Simulation summary

When the (010) surface plane of Ta2 W3 in Fmmm (6.8 Å thick film) is calculated with DFT-PBEsol, the density of electronic states g(E) within roughly 0.2 eV on either side of the Fermi level is 0.958 states/eV per atom.

When NaCl-type LaSe is calculated with DFT-PBEsol, the density of electronic states g(E) within roughly 0.2 eV on either side of the Fermi level is 0.607 states/eV per atom and the mean magnitude of the group velocity on the Fermi surface is 6.720 10⁵ m/s.

When MnBiInTe4 in R3m is calculated with PBE+D3(BJ), the density of electronic states g(E) within roughly 0.2 eV on either side of the Fermi level is 0.405 states/eV per atom, the spin polarization ratio near the Fermi energy is 10.69 % and the maximum local spin moment is 4.038 μB.

When the (001) surface plane of Hf1 N2 Ti1 in Pmmn (18.7 Å thick film) is calculated with DFT-PBE, the density of electronic states g(E) within roughly 0.2 eV on either side of the Fermi level is 0.470 states/eV per atom.

When Mo1 N1 Ti1 in I4̄m2 is calculated with DFT-PBE, the density of electronic states g(E) within roughly 0.2 eV on either side of the Fermi level is 0.566 states/eV per atom.

When Be1 Cu1 Ir1 Li1 in F4̄3m is calculated with DFT-r2SCAN (remark: doubtful), the density of electronic states g(E) within roughly 0.2 eV on either side of the Fermi level is 0.209 states/eV per atom.

When the (11-20) surface of CoNiCu in P3m1 (4.9 Å film) is calculated with DFT-r2SCAN, the density of electronic states g(E) within roughly 0.2 eV on either side of the Fermi level is 0.842 states/eV per atom, the spin polarization ratio near the Fermi energy is -59.03 % and the maximum local spin moment is 2.023 μB.

We ran DFT-PBEsol on the (112̄0) surface plane of Ag1 Li2 in R3m (7.4 Å thick film) and found that its density of electronic states g(E) within roughly 0.2 eV on either side of the Fermi level is 0.438 states/eV per atom.

We ran DFT-PBEsol on L12 TiZn3 in Pm-3m and found that its density of electronic states g(E) within roughly 0.2 eV on either side of the Fermi level is 0.774 states/eV per atom and its mean magnitude of the group velocity on the Fermi surface is 3.590 10⁵ m/s.

When the (001) surface plane of FeB-type TiSi in Pnma (7.4 Å thick film) is calculated with DFT (LDA), the density of electronic states g(E) within roughly 0.2 eV on either side of the Fermi level is 1.029 states/eV per atom.

We ran DFT (LDA) on the (100) surface plane of Sc1 Si4 Zr3 in Imm2 (3.8 Å thick film) and found that its density of electronic states g(E) within roughly 0.2 eV on either side of the Fermi level is 1.022 states/eV per atom.

We ran PW91 on the (001) surface plane of Mo1 W1 in Pmmm (4.4 Å thick film) and found that its density of electronic states g(E) within roughly 0.2 eV on either side of the Fermi level is 1.005 states/eV per atom.

When the (100) surface plane of Mo2 Nb1 in Fmmm (8.0 Å thick film) is calculated with DFT-PBEsol, the density of electronic states g(E) within roughly 0.2 eV on either side of the Fermi level is 1.062 states/eV per atom.

We ran DFT-PBE on the (112̄0) surface plane of Al1 C1 Nb1 Ti1 in P6₃mc (6.2 Å thick film) and found that its density of electronic states g(E) within roughly 0.2 eV on either side of the Fermi level is 0.699 states/eV per atom.

We ran PW91 on the (100) surface plane of La2 Ni1 S4 in I4/mmm (7.0 Å thick film) and found that its density of electronic states g(E) within roughly 0.2 eV on either side of the Fermi level is 0.561 states/eV per atom, its spin polarization ratio near the Fermi energy is -46.81 % and its maximum local spin moment is 0.599 μB.

We ran rev-vdW-DF2 on a nanosheet of Co1 I4 Ni1 in C2/m (layer count 1) and found that its density of electronic states g(E) within roughly 0.2 eV on either side of the Fermi level is 0.625 states/eV per atom, its spin polarization ratio near the Fermi energy is 40.23 % and its maximum local spin moment is 1.145 μB.

When the (11-20) surface of delafossite PdCoO2 in R-3m (4.2 Å film) is calculated with DFT (LDA), the density of electronic states g(E) within roughly 0.2 eV on either side of the Fermi level is 0.926 states/eV per atom.

When the (101̄0) surface plane of Hf2 N3 Ti1 in P3̄m1 (10.8 Å thick film) is calculated with DFT-PBEsol, the density of electronic states g(E) within roughly 0.2 eV on either side of the Fermi level is 0.373 states/eV per atom.

When the (112̄0) surface plane of Li1 O2 V1 in R3̄m (6.9 Å thick film) is calculated with DFT-r2SCAN, the density of electronic states g(E) within roughly 0.2 eV on either side of the Fermi level is 0.525 states/eV per atom.

We ran DFT-PBEsol on the (010) surface plane of Al4 Cu5 Ir1 in C2/m (4.0 Å thick film) and found that its density of electronic states g(E) within roughly 0.2 eV on either side of the Fermi level is 0.585 states/eV per atom.

When Pd1 Si2 Ti1 in Pmn2₁ is calculated with DFT (LDA), the density of electronic states g(E) within roughly 0.2 eV on either side of the Fermi level is 0.434 states/eV per atom.

We ran PBEsol+D3(BJ) on the (010) surface of SnSi2CGe2 in Imm2 (5.8 Å film) (remark: doubtful: the k-mesh, or the interpolation on it, may be too coarse) and found that its density of electronic states g(E) within roughly 0.2 eV on either side of the Fermi level is 0.364 states/eV per atom.

We ran DFT-PBEsol on the (010) surface plane of Pt1 Si2 Zr1 in Pmn2₁ (11.5 Å thick film) and found that its density of electronic states g(E) within roughly 0.2 eV on either side of the Fermi level is 0.468 states/eV per atom.

We ran DFT-PBE on a film, in (112̄0) orientation, of Ag1 Al1 (~9 Å thick) (remark: doubtful) and found that its density of electronic states g(E) within roughly 0.2 eV on either side of the Fermi level is 0.436 states/eV per atom.